According to DFT (LDA), monoclinic MoVTi6C6N2 [Pm] (remark: doubtful: it includes the strain energy of another functional's geometry) has an energy of mixing ΔE_mix (reference states: Ti3MoC3N and Ti3VC3N, both in space group R3m) of -0.921 meV per atom.